α-cristobalite SiO2(101) with 4.9 Q³ silanols/nm², C atom (in C6H18N3O3Sn; bonded to 3 H and N; one of 5 alike) of the adsorbed product of the step O-Sn(NMe2)3* + O3 → O-Sn(NMe2)2(NMeCH2-OOOH)* (earlier: Sn(NMe2)4 binds at O-H and loses NMe2 as HNMe2), surface concentration Γ = 0.61 nm⁻²
functional: r2SCAN on r2SCAN+rVV10 geometries
remark: the product may have lower forms
Bader charge on C in the ground state: 0.34 e
net Bader charge of the core-ionized carbon atom, core-hole charge included: -0.78 e
change in adsorbate Bader electron population from the ground state to the core-hole state (overestimates electron transfer): 0.07
difference between the highest and lowest initial-state C 1s shifts of like atoms: 0.54 eV

Ba-deficient perovskite BaTiO3 with 1 Ba-site vacancy and 2 Ba-site Y per 8 f.u., stress-free P4mm structure, most stable ordering found, pseudocubic frame with a ≤ b ≤ c
functional: LDA
remark: the same calculation in PBEsol on the r2SCAN+rVV10 structure missed its lab check; functionals give different forms of the perovskite cell
ε∞ along a: 6.09
high-frequency dielectric constant along b: 6.09
optical permittivity ε∞ along c: 5.21

alpha-Al2O3 [R-3c], defect pair of silicon replacing aluminum and a hydrogen interstitial, charge -1, C3 symmetry, local vibrational mode: the highest of 2, mainly a stretch of Si-H
functional: r²SCAN
remark: rough, as the stretch pulls hard on its neighbours
vibrational frequency in the harmonic approximation: 2833 cm^-1
harmonic frequency with the defect's H replaced by D: 2026 cm^-1

NiAl [Pm-3m], freestanding 3.06-nm-thick (111)-oriented thin film, thickness 37 atomic layers, two Al-terminated surfaces, T = 300 K, I ∥ [10-1]
functional: PBEsol on rescaled r2SCAN geometries
remark: not checked against measurements
Sharvin conductance per unit width: 28.2 G₀/nm
ballistic conductance per unit cross-sectional area: 0.716 ×10¹⁵ S/m²
area-normalized ballistic conductance relative to bulk: 0.694
σ/σ_bulk (same constant τ): 0.598

4H-SiC [P63mc], interstitial Co, 4H polytype, charge 0, spin 1/2, about Cs symmetry, nucleus: Co with 4 C at 1.94 to 2.03 Å and 6 Si at 2.20 to 2.32 Å, part of the defect and with the most spin
functional: HSE06
remark: transition-metal guests' couplings missed their lab check; this charge is never the stable one; the orbital term is left out, and may be large
⁵⁹Co Fermi contact coupling constant: -125 MHz
b(⁵⁹Co) (defined by A∥ = a + 2b): -123 MHz

low-density a-InGaZnO4 (ρ = 4.75 g/cm³), In atom (bonded to 4 O; to 5 O without the defect; 2.27 Å from the defect) at an O vacancy (charge 0; the missing O was bonded to 3 In; nearest metals In at 1.8 Å, In at 1.9 Å, In at 2.3 Å, Ga at 3.2 Å and Zn at 3.6 Å)
functional: r²SCAN
remark: not checked against measurements; a learned potential made the glass; with the core hole its sign may differ
initial-state In 1s core-level shift (CLS) from the mean In binding energy in the defect-free film: 0.73 eV
initial-state chemical shift of the In 1s XPS binding energy from the same atom's defect-free value: 0.48 eV

N out-diffusion at the Al-terminated θ-CuAl2(001) surface, 1.4 at./nm² of N, subsurface-to-surface migration between the most stable sites, starting depth up to 2.15 Å
functional: rev-vdW-DF2
remark: not checked against measurements
overall activation barrier Ea (not ZPE-corrected): 0.77 eV
barrier zero-point correction ΔZPE: -0.03 eV
rate prefactor ν at 300 °C: 8.2e+12 s⁻¹

oxygen vacancy (V_O) in amorphous gallium zinc oxide with Ga:Zn = 1:1, N = 162 atoms, sample 1
functional: HSE06 (relaxed in HSE06)
remark: a learned potential made the glass; not checked against measurements
Em (long-range, from the deepest site), q = +2: 1.87 eV

cyclo[C(CH2CH3)(Si)CHCHCHCH] on Si-terminated IrSi(011) (axes b < a < c)
functional: optB88-vdW//rev-vdW-DF2
remark: the same calculation in rev-vdW-DF2 missed its lab check
formation energy taking CH4(g), SiH4(g) and H2(g) as reference states: 5.29 eV

aqueous [Si(C7H5O3)(OH)3], tetrahedral, singlet, ligand bound by 1 carboxyl O, protonated at phenolic O; ligand, in any protonation state: salicylate
functional: ωB97M-V/SMD//B3LYP-D4 with 12 explicit outer waters
total intrinsic atomic orbital (IAO) charge on the outer waters: 0.19 e

monoclinic β polymorph of Ga2O3 (C2/m) with Ga-site Hf doping (site fraction 4.17%, dopant density 1.6×10²¹/cm³), neutral impurity under periodic boundary conditions, site surrounded by 6 O, site-symmetry group m (Cs), cell held at the undoped r2SCAN lattice, without spin-orbit coupling
functional: LAK on r2SCAN geometries
remark: not checked against measurements
Fermi level position above the CBM (pristine host, same electron density, compensating jellium): 1.343 eV

Co on W's site in free-standing monolayer 2H-WS2
functional: rev-vdW-DF2
remark: such values missed their lab check
acceptor ionization energy (0/−1): 1.29 eV
Ec − ε(0/−1): 0.58 eV
ε(0/-1) − E_vac: -4.64 eV
ε(−1/−2) − Ev: 2.28 eV
Ec − ε(−1/−2): -0.42 eV
ε(-1/-2) − E_vac: -3.65 eV

electron-induced loss of a singly charged bromine cation from gas-phase SbO2Br leaving neutral SbO2 and 2 free electrons
functional: CCSD(T)//ωB97X-D3(BJ)
remark: not checked against measurements
thermodynamic threshold (T = 0 K): 13.84 eV

aluminum atom replacing indium in a free-standing InSe monolayer
functional: dielectric-dependent range-separated hybrid r2SCAN
remark: the defect holds the carrier little better than the perfect sheet does; a charge is only barely stable; such values missed their lab check
ε(+2/+1) − Ev: -0.11 eV
Ec − ε(+2/+1): 3.28 eV
ε(+2/+1) − E_vac: -7.05 eV
ε(+1/0) − Ev: 0.30 eV
donor ionization energy (+1/0): 2.88 eV
ε(+1/0) − E_vac: -6.64 eV

gas-phase reaction Ge(mmp)2 → Ge(mmp) + mmp, mmp: 1-methoxy-2-methyl-2-propoxo
functional: a collision-limit estimate on ωB97M(2)//PBE0-D3(BJ)
remark: not checked against measurements
maximum possible log10 k∞ at 200 °C, k∞ in s⁻¹: -24.1
maximum possible log10 k∞ at 300 °C, k∞ in s⁻¹: -16.1
maximum possible log10 k∞ at 400 °C, k∞ in s⁻¹: -10.5

lone potassium adatom on suspended monolayer 1H-TaS2 with one oxygen dopant replacing an S atom of the upper face
functional: rev-vdW-DF2
remark: not checked against measurements
ΔE‡ for downward passage through the sheet, relative to the landing site on the upper face: 7.86 eV
bottom-to-top penetration barrier (Eb) from the as-landed adsorbed state: 7.64 eV

O vacancy near the interface of a SiO2 layer on the polar faces of GaN, interface 1, GaN (0001) (Ga face)/amorphous SiO2, d = 0.7 Å into the SiO2, site bonded to 2 Ga + 1 Si atoms
functional: HISS
remark: one site in one model; one charge is only metastable; includes a wider rearrangement of the stack; the same calculation in HSE06 missed its lab check
thermodynamic charge transition level ε(-1/-2) referenced to the GaN valence band maximum: 4.37 eV

gas-phase MgH homolysis to Mg and H
functional: r2SCAN-D4//ωB97X-D3(BJ)
remark: not checked against measurements
BDE at 0 K: 1.52 eV

fully passivated Ge(100)-2×1 with one OH on each dimer atom along one side of the row and one H on each along the other, band of the antisymmetric deformation of CH3 bonded to C (mixed with the scissor of CH2 bonded to C and N; 6 modes per cell) at the reacting site after the step O-H* + Hf(NEtMe)4 → O-Hf(NEtMe)3* + HNEtMe, 1.3 nm² surface cell
functional: GGA-PBEsol
remark: the product may have lower forms
harmonic band position averaged over modes with intensities as weights: 1409 cm^-1

B3 AlP, carbon replacing aluminum
functional: HSE06
remark: a lower state may be missing; a charge may not be stable; a further charge may be stable; this method missed its lab check
lowest stable charge state: -1 e

gaseous ZnBr, name: zinc monobromide
functional: binary-encounter-Bethe (BEB) theory on Hartree-Fock orbitals with an ωB97M-V threshold
remark: not checked against measurements
electron-impact total ionization cross section (TICS) at 10 eV: 0.170 Å²
electron-impact total ionization cross section (TICS) at 12 eV: 0.770 Å²
electron-impact total ionization cross section (TICS) at 15 eV: 2.17 Å²
electron-impact total ionization cross section (TICS) at 20 eV: 3.97 Å²
electron-impact total ionization cross section (TICS) at 30 eV: 5.95 Å²
electron-impact total ionization cross section (TICS) at 50 eV: 7.25 Å²

CH3CHOH on the (110) surface of molybdenum precovered with 1.8 CH2CHCHCH2 species per nm², supercell area of 1.12 nm²
functional: RPBE//rev-vdW-DF2
remark: the same calculation in rev-vdW-DF2 missed its lab check on clean surfaces
formation energy taking CH4(g), H2O(g) and H2(g) as reference states: 2.43 eV
adsorption energy relative to that on the clean surface (positive = destabilized): 0.29 eV

c-In2O3, magnesium replacing indium, charge 0, spin 1/2, on the In site with 6 O at a mean 2.19 Å, about C2 symmetry, nucleus: In with 6 O at 2.17 to 2.23 Å, 2.23 Å from the atom with the most spin, mean of 2 alike
functional: DD-PBE0 on HSE06 geometries
remark: a lower, rearranged state exists
quadrupolar coupling constant CQ of ¹¹⁵In: 150 MHz
net unpaired spin inside the atomic Voronoi polyhedron: -0.004 electrons

reaction Ni(CO)4(g) + 2 SiH2I2(g) → NiSi2(s) + 4 CO(g) + 2 H2(g) + 2 I2(g), per Ni(CO)4 consumed
functional: ωB97M-V with measured sublimation enthalpies and rev-vdW-DF2's formation energy of the solid
remark: this method missed its lab check
heat of reaction at 298 K (ΔH): 2.33 eV